Computed values

AuIr3 (space group I4/mmm) was studied in PBEsol, where its N(E) within ~0.2 eV of EF equals 1.082 states/eV per atom.
Within LDA, ScSi2 (space group Cmcm) is found to have a N(E) within ~0.2 eV of EF of 0.367 states/eV per atom.
Within HSE06, Pt5InGe (space group P4/mmm) is found to have a N(E) within ~0.2 eV of EF of 0.333 states/eV per atom, a shear modulus (VRH average) of 73.43 GPa, an E_VRH of 197.5 GPa, a single-crystal elastic constant C11 of 282.7 GPa, a single-crystal elastic constant C12 of 193.3 GPa and a single-crystal elastic constant C13 of 165.7 GPa.
Cd5TiSc4 (space group P4/mmm) (biaxially strained by +1% in the (110) plane, cell otherwise fixed) was studied in r2SCAN, where its N(E) within ~0.2 eV of EF equals 0.787 states/eV per atom, its spin polarisation in the vicinity of the Fermi level equals 2.40 % and its maximum site-projected spin moment equals 1.167 μB.
Within r2SCAN, tetragonal Nb4N3 (+1.5% strain along [110], no Poisson relaxation) is found to have a N(E) within ~0.2 eV of EF of 0.372 states/eV per atom, a ΔE vs. the undeformed cell of 4.074 meV per atom and a tension-positive uniaxial stress of 7.377 GPa.
Within PBEsol+SOC, Pt6ReCr (space group P4/mmm) is found to have a N(E) within ~0.2 eV of EF of 0.968 states/eV per atom, a maximum site-projected spin moment of 3.083 μB and a largest absolute orbital contribution to an atom's magnetic moment of 0.093 μB.
Within GAM, Au2CuSn4 (space group C2/m) (at 2 GPa) is found to have a N(E) within ~0.2 eV of EF of 0.331 states/eV per atom.
Ag5Al4 (space group P-1) (+0.75% uniaxial strain along [001]) was studied in r2SCAN, where its N(E) within ~0.2 eV of EF equals 0.203 states/eV per atom, its ΔE vs. the undeformed cell equals 0.318 meV per atom and its tension-positive uniaxial stress equals 0.966 GPa.
Within LAK, Sc2SbSe (space group R-3m) (in the Sc2SbTe lattice) is found to have a N(E) within ~0.2 eV of EF of 0.548 states/eV per atom and an avg. Fermi velocity vF of 4.588 10⁵ m/s.
GaB2NSb2 (space group P3m1) was studied in PBEsol, where its N(E) within ~0.2 eV of EF equals 0.087 states/eV per atom, its shear modulus (VRH average) equals 67.82 GPa, its E_VRH equals 166.9 GPa, its single-crystal elastic constant C11 equals 203.9 GPa, its single-crystal elastic constant C12 equals 61.68 GPa and its single-crystal elastic constant C13 equals 38.40 GPa.
Ag2BaGeSi (space group I4mm) was studied in r2SCAN-L, where its N(E) within ~0.2 eV of EF equals 0.379 states/eV per atom.
MnAgGa2Te4 (space group I-42m) was studied in HSE06, where its N(E) within ~0.2 eV of EF equals 0.256 states/eV per atom, its spin polarisation in the vicinity of the Fermi level equals -11.32 % and its maximum site-projected spin moment equals 4.595 μB.
PtPd2Yb (space group P4/mmm) was studied in HSE06 (remark: doubtful: the average over energy may be far from the value at the Fermi level itself, and can even change the other way), where its N(E) within ~0.2 eV of EF equals 1.075 states/eV per atom.
GaZnRuIr (space group F-43m) (biaxially strained by +2% in the (110) plane, cell otherwise fixed) was studied in OFR2, where its N(E) within ~0.2 eV of EF equals 0.981 states/eV per atom and its avg. Fermi velocity vF equals 4.173 10⁵ m/s.
Within MS2, LaB4C4 (space group P-6m2) (+1.2% (0001) biaxial strain) is found to have a N(E) within ~0.2 eV of EF of 0.405 states/eV per atom, a ΔE vs. the undeformed cell of 4.397 meV per atom and an average in-plane normal stress (+ tensile, − compressive) of 6.286 GPa.
Within HISS, PtRh3Al (space group Imm2) is found to have a N(E) within ~0.2 eV of EF of 0.342 states/eV per atom.
Pd3CoSr2Ge4 (space group P-4m2) was studied in PBEsol, where its N(E) within ~0.2 eV of EF equals 0.540 states/eV per atom, its spin polarisation in the vicinity of the Fermi level equals -4.46 % and its maximum site-projected spin moment equals 0.835 μB.
Within HISS, Ni4PtFe2 (space group Imm2) is found to have a N(E) within ~0.2 eV of EF of 0.314 states/eV per atom, a spin polarisation in the vicinity of the Fermi level of -39.18 % and a maximum site-projected spin moment of 3.378 μB.
Within PBEsol, Co2Pt4Ni3 (space group C2/m) is found to have a N(E) within ~0.2 eV of EF of 1.154 states/eV per atom, a spin polarisation in the vicinity of the Fermi level of -53.55 % and a maximum site-projected spin moment of 1.904 μB.
Sn4CuPt3Ba2 (space group P-4m2) was studied in HSEsol, where its N(E) within ~0.2 eV of EF equals 0.410 states/eV per atom.
AlIn2P3 (space group I4/mmm) was studied in r2SCAN-L, where its N(E) within ~0.2 eV of EF equals 0.445 states/eV per atom.
Zn4NbTi (space group F-43m) was studied in OFR2, where its N(E) within ~0.2 eV of EF equals 1.080 states/eV per atom.
Pd2SrAsP3 (space group Imm2) (-0.8% (010) biaxial strain) was studied in PBEsol, where its N(E) within ~0.2 eV of EF equals 0.183 states/eV per atom, its ΔE vs. the undeformed cell equals 1.432 meV per atom and its average in-plane normal stress (+ tensile, − compressive) equals -1.532 GPa.
Al2Ga2Lu (space group I4/mmm) (+2% (001) biaxial strain) was studied in r2SCAN, where its N(E) within ~0.2 eV of EF equals 0.443 states/eV per atom and its average in-plane normal stress (+ tensile, − compressive) equals 2.383 GPa.
Al2AgS4 (space group P-42m) (biaxially strained by +1.5% in the (001) plane, cell otherwise fixed) was studied in r2SCAN, where its N(E) within ~0.2 eV of EF equals 0.673 states/eV per atom, its ΔE vs. the undeformed cell equals 3.711 meV per atom and its average in-plane normal stress (+ tensile, − compressive) equals 1.645 GPa.
Ni2Te (space group Cmcm) (in the Ni2Se lattice) was studied in HSE03, where its N(E) within ~0.2 eV of EF equals 0.615 states/eV per atom.
Li8Pt (space group I4/mmm) (biaxially strained by -3.6% in the (001) plane, cell otherwise fixed) was studied in SCAN+rVV10, where its N(E) within ~0.2 eV of EF equals 0.377 states/eV per atom.
Pb3Au2 (space group P63/mmc) (+1% (0001) biaxial strain) was studied in HSE06, where its N(E) within ~0.2 eV of EF equals 0.455 states/eV per atom, its ΔE vs. the undeformed cell equals 0.701 meV per atom and its average in-plane normal stress (+ tensile, − compressive) equals 0.307 GPa.
Within HSE06, beta-WB (space group Cmcm) (biaxially strained by +2.4% in the (001) plane, cell otherwise fixed) is found to have a N(E) within ~0.2 eV of EF of 0.351 states/eV per atom, an avg. Fermi velocity vF of 7.470 10⁵ m/s, a ΔE vs. the undeformed cell of 30.50 meV per atom and an average in-plane normal stress (+ tensile, − compressive) of 18.62 GPa.
Mo2ReTe6 (space group C2/m) was studied in rev-vdW-DF2, where its N(E) within ~0.2 eV of EF equals 0.600 states/eV per atom.
Within optB86b-vdW+U, ReNiSr2O6 (space group Fm-3m) is found to have a N(E) within ~0.2 eV of EF of 0.417 states/eV per atom, a spin polarisation in the vicinity of the Fermi level of 89.53 % and a maximum site-projected spin moment of 1.839 μB.
Within HSE12s, hexagonal WC ([11-20] axis strained uniaxially by +3%) is found to have a N(E) within ~0.2 eV of EF of 0.094 states/eV per atom, a ΔE vs. the undeformed cell of 19.61 meV per atom and a tension-positive uniaxial stress of 19.34 GPa.